Computed values

1. TaMnGe (P-62m), neutral Ge vacancy, site 1a at 0 0 0, Ge-rich: DFT (r2SCAN) ΔE_f 2.1 eV
2. Mo3MgS4 (P-1), V_Mo, crystallographic site 2i, (x, y, z) = (0.46, 0.1, 0.77): r2SCAN with HSE06 band edges (remark: further charges may be stable) emission linewidth at 300 K for electron capture by the 0 charge state 0.20 eV
3. CsCl-type RhHo, (100) facet, terminated by half a layer of Ho, with Rh beneath: DFT (r2SCAN) direction-averaged surface stress (tensile positive) 3.6 N/m
4. SnGeO4 (I41md), Al on Sn's site: r2SCAN with HSE06 band edges (remark: further charges may be stable) zero-phonon line for electron capture in charge state 0 2.13 eV, reorganization energy for electron capture by the q = 0 defect 1.04 eV, average vibrational quantum for electron capture by a centre of charge 0 64 meV, Huang–Rhys factor S (lower bound, electron capture, q = 0) 16.2, classical ΔE_b for nonradiative electron capture at charge 0 0.29 eV, photoluminescence peak energy for radiative recombination of a conduction-band electron with the defect in charge state 0 1.09 eV
5. Ca2NbN3 (C2/c), (20-1) surface, ending in N over Ca2NbN: DFT (r2SCAN) perpendicular relaxation of the outermost nitrogen atoms away from the slab's central plane -0.10 Å
6. double perovskite barium indium tantalate, (100) facet, InTaO4-terminated, with O beneath, from the bulk band edges: hybrid DFT (HSE06) ionization potential (IP) 6.9 eV
7. marcasite LiO2 (Pnnm), (101) surface, ending in O over Li, from the bulk band edges: DFT (r2SCAN) E_vac − E_CBM 4.5 eV
8. WSnCu6Se8 (F-43m), F_Se, reduced coordinates (0.38, 0.38, 0.38), position 16e: hybrid DFT (HSE06) trap level E_t − E_v (+/0) 1.03 eV, trap depth E_c − E_t (+/0) 0.02 eV
9. BaLa2ZnS5 (I4/mcm), Li on Zn's site, in the growth that favours it most: r2SCAN with HSE06 band edges formation energy with the Fermi level at midgap -0.07 eV
10. monoclinic hafnium oxide (P21/c), nearest-neighbor F_O–V_O pair: hybrid DFT (HSE06) (remark: at or just beyond a band edge in HSE06) trap level E_t − E_v (2-/3-) 5.80 eV, trap depth E_c − E_t (2-/3-) -0.11 eV
11. HZO (Pc), nearest-neighbor Mg_Hf–W_Hf pair, alloy in an ordered configuration: PBE0 (remark: some electrons of Mg_Hf–W_Hf(-5) may be the host's own; Mg_Hf–W_Hf(-5) may not be converged) trap level E_t − E_v (3-/5-) 5.68 eV
12. Sr6YMn0.25Sc0.75(BO3)6 (P-1), random solid solution: r2SCAN+U atomic volume 12 A^3/atom